Computed values

| Compound | Symmetry | System | Method | Remark | Result |
|---|---|---|---|---|---|
| alpha-N4Si3 | - | zirconium substituting for silicon (ZrSi), substitutional on Wyckoff letter c (multiplicity 6), nitrogen coordination number 4, mean neighbour distance 1.74 Å | DD-RSH-CAM | - | emission FWHM at room temperature for hole capture in charge state -1 0.68 eV |
| MgO | - | interstitial aluminum atom (Al_i) | HSE | a lower state may be missing; a charge may not be stable; this method missed its lab check on levels | emission FWHM at room temperature for hole capture in charge state +2 0.97 eV |
| Al7GaN8 | Cm | interstitial boron atom (B_i), ordered phase of the alloy | HSE | a lower state may be missing; this method missed its lab check on levels | emission FWHM at room temperature for hole capture in charge state +1 0.81 eV |
| m-HfO2 | - | rhenium substituting for hafnium (ReHf) | HSE | - | emission FWHM at room temperature for hole capture in charge state 0 0.75 eV |
| rutile F2Mg | P42/mnm | lithium substituting for magnesium (LiMg) | DD-RSH-CAM | a lower state may be missing; this method missed its lab check on levels | FWHM at room temperature of the luminescence from electron capture by a centre of charge 0 0.98 eV |
| CuAu-I AlAs2Ga | - | tin substituting for arsenic (SnAs), ordered phase of the alloy | HSE | a lower state may be missing; not checked against measurements | FWHM at room temperature of the luminescence from electron capture by a centre of charge 0 0.28 eV |
| alpha-Al2O3 | R-3c | tungsten substituting for aluminum (WAl) | HSE | - | emission FWHM at room temperature for hole capture in charge state 0 0.77 eV |
| hexagonal La2O3 | P-3m1 | silicon substituting for oxygen (SiO), occupying 2d with 4 La and 3 O neighbours at an average 2.60 Å | DD-RSH-CAM | an unsure finite-size correction; a charge may not be stable | emission FWHM at room temperature for hole capture in charge state +5 0.56 eV |
| beta-CSi | - | interstitial titanium atom (Ti_i) | HSE | a lower state may be missing; this method missed its lab check on levels | emission FWHM at room temperature for hole capture in charge state +2 0.36 eV |
| Al2MgO4 spinel | Fd-3m | chromium substituting for magnesium (CrMg) | HSE | this method missed its lab check on levels | emission FWHM at room temperature for hole capture in charge state 0 0.82 eV |
| zinc-blende AlAs | F-43m | Rh on Al's site | DD-RSH-CAM | - | FWHM at room temperature of the luminescence from electron capture by a centre of charge +1 0.31 eV |
| GaInO4Zn | R3m | platinum substituting for zinc (PtZn) | DD-RSH-CAM | - | FWHM at room temperature of the luminescence from electron capture by a centre of charge +2 0.71 eV |
| GaN | - | lanthanum substituting for gallium (LaGa) | DD-RSH-CAM | - | FWHM at room temperature of the luminescence from electron capture by a centre of charge +1 0.52 eV |
| rhombohedral MoS2 | - | interstitial ruthenium atom (Ru_i) | HSE | a lower state may be missing; a charge may not be stable; this method missed its lab check on levels | FWHM at room temperature of the luminescence from electron capture by a centre of charge +1 0.17 eV |
| tetragonal GeO2 | - | sulfur substituting for oxygen (SO) | DD-RSH-CAM | a charge may not be stable | FWHM at room temperature of the luminescence from electron capture by a centre of charge +1 0.66 eV |
| sinoite (N2OSi2) | - | titanium substituting for silicon (TiSi) | DD-RSH-CAM | this method missed its lab check on levels | emission FWHM at room temperature for hole capture in charge state -1 0.81 eV |
| hafnon (HfO4Si) | - | zinc substituting for silicon (ZnSi) | HSE | - | FWHM at room temperature of the luminescence from electron capture by a centre of charge -1 0.62 eV |
| 2H-S2W | P63/mmc | rhodium substituting for tungsten (RhW) | DD-RSH-CAM | - | FWHM at room temperature of the luminescence from electron capture by a centre of charge 0 0.19 eV |
| wurtzite ZnO | P63mc | Li on Zn's site | DD-RSH-CAM | a lower state may be missing; this method missed its lab check on levels | FWHM at room temperature of the luminescence from electron capture by a centre of charge 0 0.69 eV |
| YAl3N4 | Cm | Co on Y's site, an ordered alloy | DD-RSH-CAM | this method missed its lab check on levels | emission FWHM at room temperature for hole capture in charge state -1 0.61 eV |
| BN | F-43m | interstitial ruthenium atom (Ru_i) | DD-RSH-CAM | a lower state may be missing; a charge may not be stable; this method missed its lab check on levels | emission FWHM at room temperature for hole capture in charge state +1 0.74 eV |
| InP | - | bismuth substituting for indium (BiIn) | HSE | - | emission FWHM at room temperature for hole capture in charge state 0 0.24 eV |
| tetragonal rutile O2Sn | - | lanthanum substituting for tin (LaSn) | HSE | a lower state may be missing; not checked against measurements | FWHM at room temperature of the luminescence from electron capture by a centre of charge 0 0.71 eV |
| diamond (C) | - | interstitial tungsten atom (W_i) | DD-RSH-CAM | a lower state may be missing; not converged with the cell's size; this method missed its lab check on levels | FWHM at room temperature of the luminescence from electron capture by a centre of charge +1 0.50 eV |